| formula | symmetry | theory | DOS at the Fermi level [per eV per atom] |
|---|---|---|---|
| YSc2Mg5 | #139 | DFT-r2SCAN | 0.54 |
| Nb4InC2P | P-6m2 | DFT-r2SCAN | 0.46 |
| Ti4Nb2In | #12 | DFT-r2SCAN | 0.95 |
| Cr3CoAs4 | #10 | DFT-r2SCAN | 0.39 |
| Fe5Si3 | #193 | DFT-r2SCAN | 0.56 |
| CeIr2P2 | #129 | DFT-r2SCAN | 0.52 |
| In3Bi2 | #15 | r2SCAN+rVV10 | 0.38 |
| La5AuGa4 | #123 | DFT-r2SCAN | 0.68 |
| Fe6Al5 | #12 | DFT-r2SCAN | 0.39 |
| Pd14ZnAs | Amm2 | DFT-r2SCAN | 1.03 |
| Ca2Pd5Sn | #107 | DFT-r2SCAN | 0.25 |
| Sc3In2Ga | #123 | DFT-r2SCAN | 0.56 |
| LaY3Al4 | #123 | DFT-r2SCAN | 0.33 |
| Hf2Ru5AlB2 | #127 | DFT-r2SCAN | 0.55 |
| Ni6Sn2Si | #189 | DFT-r2SCAN | 0.26 |
| La2Pd3PtGa4 | #115 | DFT-r2SCAN | 0.65 |
| Ni4Zn3In | #166 | DFT-r2SCAN | 0.59 |
| Sc3FeB7 | #63 | DFT-r2SCAN | 0.24 |
| Hf2CuZn | #225 | DFT-r2SCAN | 0.78 |
| MnRu2As | #225 | DFT-r2SCAN | 0.44 |
| ScMgZr2 | #123 | DFT-r2SCAN | 1.27 |
| La3Pt4Sn4 | #71 | DFT-r2SCAN | 0.59 |
| ErPdSn | #62 | DFT-r2SCAN | 0.40 |
| BaSr7 | Fm-3m | DFT-r2SCAN | 0.87 |
| TiCuIn | P63/mmc | DFT-r2SCAN | 0.71 |
| Ti4MnIn3 | #123 | DFT-r2SCAN | 0.60 |
| SrRh6SiAs3 | #187 | DFT-r2SCAN | 0.43 |
| Mn2CoInC | #123 | DFT-r2SCAN | 0.37 |
| MnCu5In2 | #123 | DFT-r2SCAN | 0.25 |
| B2 MnNi | - | DFT-r2SCAN | 0.51 |
| Y4UP5 | Immm | DFT-r2SCAN | 0.18 |
| Ca2CuZn4Si3 | P-4m2 | DFT-r2SCAN | 0.24 |